Calculated properties

α-cristobalite SiO2(101) at a single-silanol coverage of 4.9 groups/nm², etch step (*O)2SnF2 + HF(g) + H2O(g) → (*O)SnF3···*OH + H2O(g) (HF adding across the Sn-O back bond, with H2O as the proton's relay; once the site has reacted with 1 HF; Sn in place of the reacting Si atom; the site also has a dative bond to *OH), 1.63 nm² cell; RPBE//r2SCAN+rVV10 (remark: not checked against measurements); energy of reaction for infinitely separated reactants and products: -0.45 eV
CH3CH2C(a) → CH3CHC(a) + H(a) on the Ru(0001) facet; optB88-vdW//rev-vdW-DF2 (remark: not checked against measurements); surface reaction energy ΔE, each adsorbate in its own cell: -0.11 eV
SiF2CH3* → CH3* + SiF2* on the Si-terminated C49-TiSi2(021) surface (a < c < b); RPBE//rev-vdW-DF2 (remark: not checked against measurements); surface reaction energy ΔE, each adsorbate in its own cell: -0.04 eV
loss of SiCl from cyclo[CH(SiCl)CHCHCHCH](a) to give Cp(a) + SiCl(a) on tetragonal-phase MoSi2 (Si-terminated (112) surface); rev-vdW-DF2 (remark: not checked against measurements; the surface itself rearranges); surface reaction energy ΔE, each adsorbate in its own cell: 0.42 eV
reaction Mo(acac)* + O* → Mo(CH3C(O)CHC(CH2)O)* + OH* on Mo(111), acac: acetylacetonate; optB88-vdW//rev-vdW-DF2 (remark: this method puts whole depositions too far uphill); surface reaction energy ΔE, each adsorbate in its own cell: 0.03 eV
a-SiOCN containing 11 at.% H (Si40O40N18C10H14 cell), reaction Si-N + H2 → Si-H + H-N of one molecule with one Si-N bond, at one 1.75 Å bond picked for a low product, with the attacked Si bonded to 2 O and 2 N, and the leaving N to 3 Si at angles of 125° and 126° to the bond; r2SCAN on r2SCAN+rVV10 geometries (remark: the same calculation in r2SCAN+rVV10 missed its lab check on reaction energies; the glass is a bond-switching model); ΔE_rxn (vs. free molecule + empty glass, negative = favourable): -0.17 eV
the reaction CH2NH2* → CH2* + NH2* on Ni(111); optB88-vdW//rev-vdW-DF2 (remark: not checked against measurements); surface reaction energy ΔE, each adsorbate in its own cell: -0.03 eV
amorphous Si44O66 cell representing SiOₓ at x = 1.5, reaction Si-Si + HF → Si-F + H-Si of one molecule with one Si-Si bond, at one 2.33 Å bond picked for a low transition state, with the attacked Si bonded to 2 O and 2 Si, and the leaving Si to 2 O and 2 Si at angles of 101°, 111° and 122° to the bond; rev-vdW-DF2 on r2SCAN+rVV10 geometries (remark: the same calculation in r2SCAN+rVV10 missed its lab check on reaction energies; the glass is a bond-switching model); ΔE_rxn (vs. free molecule + empty glass, negative = favourable): -0.68 eV
the reaction Ta(N(CH3)2)5* + H* → Ta(N(CH3)2)4* + HN(CH3)2* on Si-terminated TaSi2(10-12); RPBE//rev-vdW-DF2 (remark: this method puts whole depositions too far uphill); surface reaction energy ΔE, each adsorbate in its own cell: -0.94 eV
*Al(C2H5)F2 → *Al(C2H5)F + *F on the Al/Rh-terminated RhAl(110) facet; RPBE//rev-vdW-DF2 (remark: this method puts whole depositions too far uphill); surface reaction energy ΔE, each adsorbate in its own cell: 0.53 eV
reaction Ta(N(CH3)2)N* → Ta(N(CH3)2)* + N* on N-terminated ε-TaN(10-11); r2SCAN+rVV10//rev-vdW-DF2 (remark: this method puts whole depositions too far uphill); surface reaction energy ΔE, each adsorbate in its own cell: 1.15 eV
amorphous MoO3 with 4.1 OH per nm² (a model of molybdenum's native oxide), reaction O-H* + Ru(tmm)(CO)3 → O-Ru(CO)3(tmm·H)* (Ru(tmm)(CO)3 = tricarbonyl(trimethylenemethane)ruthenium), 1.46 nm² cell; optB88-vdW//r2SCAN+rVV10 (remark: not checked against measurements; one patch of a glass that a learned potential made); reaction energy with the products still adsorbed, referenced to the separated reactants: -1.44 eV
the reaction CoCp(CO)2* → CoCp(CO)* + CO* on Co/Si-terminated CoSi(100); optB88-vdW//rev-vdW-DF2 (remark: this method puts whole depositions too far uphill); surface reaction energy ΔE, each adsorbate in its own cell: -1.16 eV
reaction of adsorbed Al(CH3)2 with adsorbed WOF4 to form adsorbed Al(CH3)2F and WOF3 on W(110); rev-vdW-DF2 (remark: this method puts whole depositions too far uphill; a bond is so stretched that an adsorbate may be little more than its pieces); surface reaction energy ΔE, each adsorbate in its own cell: -1.36 eV
the reaction Ni(iPr-amd)* → Ni(CH3CH(CH3)NC(CH2)NCH(CH3)CH3)* + H* on Ni/Si-terminated NiSi(111), iPr-amd: N,N'-diisopropylacetamidinate; RPBE//rev-vdW-DF2 (remark: this method puts whole depositions too far uphill); surface reaction energy ΔE, each adsorbate in its own cell: 0.37 eV
decomposition of adsorbed Al(CH3CH(CH2)CH3)Br to surface-bound Al(CH3CH(CH2)CH3) and an adsorbed bromine atom on the Al/Sc-terminated (111) surface of Al3Sc; optB88-vdW//rev-vdW-DF2 (remark: this method puts whole depositions too far uphill); surface reaction energy ΔE, each adsorbate in its own cell: 0.00 eV
otherwise clean Si(001)-2×1 having one P atom as dimer partner of the first atom, reaction Cl* + H* → HCl(g) (recombinative desorption) at neighbouring atoms of two dimers in one row (Si-Cl and Si-H), 2.36 nm² cell; RPBE//r2SCAN+rVV10 (remark: not checked against measurements); reaction energy ΔEr to the isolated products: 2.43 eV
amorphous Zr2Al2O7, reaction Zr-O + HF → Zr-F + H-O of one molecule with one Zr-O bond, at one 2.28 Å bond picked as typical, with the attacked Zr bonded to 8 O, and the leaving O to 2 Al and 2 Zr at angles of 99°, 102° and 135° to the bond; PBE0-D3(BJ) on r2SCAN+rVV10 geometries (remark: the same calculation in r2SCAN+rVV10 missed its lab check on reaction energies; a learned potential made the glass; other bonds change too; the search is unsure in glasses with a metal; the molecule falls apart with no barrier; the attacked bond doesn't fully break); ΔE_rxn (vs. free molecule + empty glass, negative = favourable): 0.46 eV
amorphous TiO2 surface bearing 4.1 OH groups per nm², reaction OH* + EtOH → OEt* + H2O (EtOH = ethanol), 1.46 nm² cell; ωB97M-V//r2SCAN+rVV10 (remark: not checked against measurements; one patch of a glass that a learned potential made); reaction energy with the products still adsorbed, referenced to the separated reactants: -0.55 eV; reaction energy including product desorption, relative to the separated reactants: 0.19 eV; desorption energy of the gaseous by-product: 0.74 eV
Si0.5Ge0.5(100)(2×1) with one Cl per dimer atom, etch step (*Ge)(*Si)SiCl2 + HCl(g) → (*Si)SiCl3 + *GeH (HCl breaking the Si-Ge back bond; once the site has reacted with 1 HCl), 1.22 nm² cell; r2SCAN+rVV10 (remark: not checked against measurements; includes the strain of a crowded layer; one random arrangement of the alloy; other bonds change too); product energy with respect to the separated reactants: 0.68 eV
amorphous Al2O3 surface bearing 7.2 OH groups per nm², reaction CHO2* + H* → H2 + CO2* at a full inhibitor layer of HCOOH (bound by HCOOH + OH* → CHO2* + H2O; 4.5 per nm²), 1.11 nm² cell; rev-vdW-DF2//r2SCAN+rVV10 (remark: r2SCAN+rVV10 missed its lab check on layers' densities and losses; a product that is written as adsorbed lies loose; one patch of a glass that a learned potential made; other bonds change too; the gaseous product is hardly bound there; the initial surface has a lower form; the slab has a lower form); E_rxn, adsorbed final state: 0.88 eV
scission of Rh(CH2CHCH2)* into Rh(CH2CHCH)* and H* on Si-terminated MnP-type RhSi(011) (cell axes ordered b < a < c); optB88-vdW//rev-vdW-DF2 (remark: this method puts whole depositions too far uphill); surface reaction energy ΔE, each adsorbate in its own cell: 0.60 eV
(0001) face of β-Si3N4 bearing 6.0 NH2 and 6.0 NH per 100 Å², reaction N-SiH2(NEt2)* + H → N-SiH(NEt2)* + H2 (hydrogen abstraction by a radical; following N-H* + SiH2(NEt2)2 → N-SiH2(NEt2)* + HNEt2; the grafted Si is bonded to one NH of the surface), 1.50 nm² cell; HSE06-D3(BJ)//r2SCAN+rVV10 with a CCSD(T) cluster correction (remark: not checked against measurements); energy of reaction ΔEr (reactants and products both separated): -0.55 eV; reaction energy from isolated reactants to adsorbed products (before desorption): -0.62 eV; desorption energy of the gas-phase product: 0.07 eV
clean (111) surface of platinum, reaction Hf(NMe2)4 → C8H23HfN4* + H* (by C-H scission; Hf(NMe2)4 = tetrakis(dimethylamido)hafnium) at a full inhibitor layer of bis(dimethylamino)dimethylsilane (bound by SiMe2(NMe2)2 → SiC6H17N2* + ½ H2; 1.2 per nm²), 1.67 nm² cell; r2SCAN+rVV10 (remark: not checked against measurements; other bonds change too); reaction energy with the products still adsorbed, referenced to the separated reactants: -1.83 eV